Calculated properties

crystal, symmetry, case, method, N(E) within ~0.4 eV of E_F [states/eV per atom]
Ni2AuSn4, R-3m, "neutral Sn-on-Ni antisite, 28-atom cell", r2SCAN, 0.354
YPtGa2Al4, P4/mmm, -, r2SCAN, 0.214
FeIr3La2P4, P-4m2, -, r2SCAN, 0.458
Ge3Ir4Pb, Pm, -, LDA, 0.438